Calculated properties

oxidative addition reaction Co(CO)₂(NO) + HCl → CoHCl(CO)₂(NO) in the gas phase
functional: ωB97X-D3(BJ)
r(Cl-H) for the reacting bond of reactant 2: 1.28 Å
Mayer bond order in reactant 2 of the Cl–H bond involved in the reaction: 0.99
chlorine partial charge in reactant 2 (Hirshfeld scheme): -0.13 e

the aqueous equilibrium [Ru(H2O)6]²⁺ + NH3 ⇌ [Ru(NH3)(H2O)5]²⁺ + H2O
functional: ωB97M-V/SMD//B3LYP-D4 with no outer waters
remark: this method missed its lab check; the method's mean absolute error on like measurements is 8.1 log units
lg K for complex formation at 25 °C: 9.7
standard reaction Gibbs energy at 25 °C: -55.3 kJ mol⁻¹

gaseous Si(NMe2)(OMe)3, name: (dimethylamino)trimethoxysilane
functional: binary-encounter-Bethe (BEB) theory on Hartree-Fock orbitals with an ωB97M-V threshold
remark: not checked against measurements
maximum total electron-impact ionization cross section: 22.5 Å²
energy of the electron-impact ionisation cross-section maximum: 83 eV

gas-phase reaction Se(NEt2)2 → SeH(NEt2) + EtN=CHMe
functional: CCSD(T)//PBE0-D3(BJ)
remark: not checked against measurements
ΔH_298K for the reaction: 30.6 kJ mol⁻¹

monoclinic β polymorph of Ga₂O₃ (C2/m) with Ga-site Ce doping (site fraction 8.33%, dopant density 3.2×10²¹/cm³), periodic array of neutral dopants, site beside 6 O, at the undoped r2SCAN lattice, no spin-orbit coupling
functional: TASK on r2SCAN geometries
remark: not checked against measurements; the band is ill-defined, so it's taken as rigid; dopant states pin the Fermi level, so the carrier count is an estimate
Fermi level position above the CBM: 0.450 eV

elementary step CH₃CH₂CH₂CH* + * → CH₃CH₂CH₂C* + H* on RuAl(100) with Al termination
functional: harmonic transition-state theory on RPBE//rev-vdW-DF2
decadic logarithm of the forward rate coefficient in s⁻¹ at 200 °C: -4.1
decadic logarithm of the forward rate coefficient in s⁻¹ at 300 °C: -1.1
decadic logarithm of the forward rate coefficient in s⁻¹ at 400 °C: 1.0
log10 of the backward rate constant in site⁻¹ s⁻¹ at 300 °C and unit coverages: 5.4

low-density amorphous InGaZnO₄ (5.24 g/cm³), O atom (bonded to 3 In and 1 Ga; 2.68 Å from the defect) at an O vacancy holding two H (charge +2; as one H on metal and a hydroxyl; the missing O was bonded to 2 In and 1 Ga; nearest metals Ga at 1.8 Å, In at 2.3 Å, In at 2.4 Å, Ga at 3.2 Å and In at 3.4 Å)
functional: LAK on r2SCAN geometries
remark: such values missed their lab check; a learned potential made the glass
¹⁷O NMR quadrupolar coupling parameter C_Q: 2.37 MHz

gaseous V(OiPr)3⁺, doublet, cation of: triisopropoxovanadium
functional: ωB97X-D3(BJ)
distance from central V to ligand O: 1.687 Å
minimum O-V-O angle: 117 deg
largest angle subtended at V by two O atoms: 118 deg

β-silicon nitride, Oᵢ, charge +1, C1 symmetry, local vibrational mode: the only one, mainly a stretch of N-O
functional: r²SCAN
KE(defect O)/KE(mode): 0.55
squared amplitude of the normalised mass-weighted eigenvector on one N atom at a distance of 1.32 Å from the defect O: 0.40
polar angle θ of the displacement relative to c (defect O): 71 deg

HF-assisted hydrolysis of the Si–O bond in the SiO₂ cluster model Si(OSiH₃)₂(OH)-OSiH₃ in aqueous solution, 3 further explicit waters, etchant at 1 mol/L, associative path
functional: r2SCAN-D4/SMD//B3LYP-D4
remark: this method missed its lab check
Gibbs free energy of activation ΔG‡ at 25 °C for the greatest climb from the reactants or any previously reached minimum: 75.7 kJ mol⁻¹
per-bond log10 TST rate (rate in s⁻¹) for 1 M etchant at T = 25 °C: -0.5

hydrolysis of the Ge-Ge bond in Ge(OH)₃-GeH₃ (a cluster model of germanium) in aqueous solution, 3 further explicit waters, in pure water, an alternative to the lowest path found, direct path with no adduct
functional: ωB97M-V/C-PCM//B3LYP-D4
remark: this method missed its lab check; ωB97M-V's barriers for Ge and SiGe are far above those from measured etch rates
Gibbs free energy of activation ΔG‡ at 25 °C for the greatest climb from the reactants or any previously reached minimum: 162.9 kJ mol⁻¹

freestanding (100)-oriented Hf₀.₅Zr₀.₅O₂ thin film 6 cation layers thick, cut from the ferroelectric orthorhombic Pca2_1 phase, polar axis c, Hf and Zr in alternate planes, 1×2 cell, bare
functional: r2SCAN+rVV10
remark: not checked against measurements
polar displacement at the film centre normalised to bulk, projected on the bulk polarisation direction: 83 %
magnitude of the cation off-centring relative to the anions, parallel to the surface, at the centre of the film: 0.240 Å
polar shift of the cation sublattice against the anion sublattice at the slab center, toward the positive face: 0.006 Å

gaseous AsH2(NCO), name: (isocyanato)arsine
functional: CCSD(T)//ωB97X-D3(BJ)
remark: not checked against measurements
ionization energy without geometry relaxation: 10.12 eV
adiabatic ionization potential: 9.63 eV
AEA: 0.71 eV
VDE (anion): 2.60 eV

gaseous Se(SMe)2, name: bis(methanethiolato)selenium
functional: ωB97X-D3(BJ)
Hirshfeld charge of the selenium atom: 0.04 e
Hirshfeld charge on each methanethiolato ligand: -0.02 e

H-terminated Si(001)-(2×1) apart from the reaction site, with one As atom in the nearest equivalent top-layer site not bonded to the reaction site, reaction SiHCl3(g) → SiHCl2* + Cl* (dissociative adsorption) at the two atoms of one dimer (bare Si and bare Si), no H on As, 2.36 nm² cell
functional: RPBE//r2SCAN+rVV10
remark: r2SCAN+rVV10 missed its lab check on barriers
energy barrier measured from the adsorbed state: 0.30 eV
energy of the transition state above the separated reactants: 0.42 eV
energy barrier of the reverse step: 2.01 eV
overall kinetic barrier (largest cumulative energy climb between any state and a later one): 0.42 eV

theta-alumina, Wᵢ, in the lowest form on its migration path
functional: r²SCAN
remark: a rival form or path lies close; the supercell may bias an open shell's anisotropy; not checked against measurements
lowest principal value of the force dipole tensor at defect charge q = +2, Fermi level at the top of the valence band (positive when it dilates the crystal): 19.9 eV
second-largest principal value of the elastic dipole tensor Pij at q = +2 with the Fermi level at the valence band edge (positive sign for expansion): 29.0 eV
largest eigenvalue of the defect force-dipole tensor at charge +2, with the Fermi level at the valence band edge (positive when the defect expands the lattice): 34.2 eV

SiH3 adsorbed on Ir(111) precovered with 1.9 acac per nm², 1.61 nm² cell, acac: acetylacetonate
functional: rev-vdW-DF2
remark: a bond is so stretched that an adsorbate may be little more than its pieces
net QTAIM charge on the adsorbate: 0.71 e
work-function difference between the surface with and without the adsorbate: -0.01 eV
harmonic ν_max of the adsorbate: 2087 cm-1

the gas-phase dissociation OMCTS → C7H21O4Si4 (SMILES C[Si]1O[Si](C)(C)O[Si](C)(C)O[Si](C)(C)O1) + CH3, parent molecule: octamethylcyclotetrasiloxane
functional: ωB97M-V//ωB97X-D3(BJ)
remark: not checked against measurements
bond dissociation energy at 0 K: 4.20 eV

interstitial C at the metastable form of the coincidence interface of C54 TiSi2(001) with N-terminated TiN(111), one solute atom per 1.38 nm², matched at 7:19 surface cells, rotated by 4.2°, TiN strained by -3.1% and -3.6%, with a the shortest axis and c the longest
functional: r²SCAN
remark: this method missed its lab check; an idealized interface, with no sites tried inside the TiN; the clean interface may be only metastable; the fracture surfaces are metastable; the host has moments that may be an artifact; the conductor would break within itself first
change in Griffith work of interfacial separation per solute atom (Rice-Wang, negative if embrittling), solute on the TiSi₂ fracture surface: 0.09 eV
ΔW_sep/A, solute on the TiSi₂ fracture surface: 0.01 J/m^2

H_i in the interfacial region of SiO₂ on Si(110), 0.2 Å into the Si from interface 1, bonded to 1 Si at charge +1, bonded to 1 Si at charge -1
functional: HISS
remark: one site in one model; a metastable level in HSE06; its depth differs with its charge; the same calculation in HSE06 missed its lab check
0/-1 CTL with respect to the VBM of Si: 0.94 eV

α-cristobalite SiO2(101) with 4.9 single silanols per nm², surface O atom (bonded to Si, and to Zr of the adsorbate; 0.3 Å below the adsorbate-free surface's top heavy atom) beside the adsorbed product of the step O-ZrCl3* + NH3 → O-ZrCl2(NH2)* + HCl (earlier: ZrCl4 binds at O-H and loses Cl as HCl), coverage 0.61 per nm²
functional: PBEsol ΔSCF on r2SCAN+rVV10 geometries
remark: its lab check passed, but had no case like this; the product may have lower forms
O 1s BE (vs. E_vac of the adsorbate-free surface, one-point calibration to experiment): 537.14 eV
oxygen 1s core-electron binding energy shift (ΔCEBE) from the same level in the substrate: -0.80 eV

Rh(acac)(CO)2 adsorbed on Rh(111) precovered with 6.4 CH3 per nm², 1.57 nm² cell, acac: acetylacetonate
functional: RPBE//rev-vdW-DF2
remark: the same calculation in rev-vdW-DF2 missed its lab check on clean surfaces
Ead (negative = bound): -0.24 eV
change in adsorbate binding energy from the clean surface (positive = weakened, negative = strengthened): 0.44 eV

Al-doped HfO2/SiO2 on Si(001), Hf atom (bonded to 7 O at 2.09 to 2.34 Å; 4.9 Å into the amorphous HfO2 from the SiO2/HfO2 interface nearest the channel's upper face) in a stack
functional: HSE06 ΔSCF
remark: atoms' shifts narrowly missed their lab check; one small model of the interface; a final state kept from drawing electrons into an empty level; the frozen core made Hf's shifts 21% too large in test molecules
EB − ⟨EB⟩ for Hf 4f (average taken inside the amorphous HfO₂): 0.06 eV

amorphous HfO2 with 6.7 OH per nm², reaction O-H* + Hf(OtBu)4 → O-Hf(OtBu)3* + tBuOH (Hf(OtBu)4 = tetrakis(tert-butoxo)hafnium) at a full inhibitor layer of butylphosphonic acid (bound by BuPO3H2 + OH* → PC4H10O3* + H2O; 3.3 per nm²), 1.19 nm² cell, gas at 10 Pa
functional: transition-state theory on r2SCAN+rVV10
remark: not checked against measurements; crowded by its periodic images; from a constrained structure, not a true saddle; one patch of a glass that a learned potential made; other bonds change too; with estimated vibrations
log10(A / s⁻¹) for the reaction from the adsorbed state at 250 °C: 8.8
log10(k/s⁻¹) from the adsorbed state at 250 °C: -56.7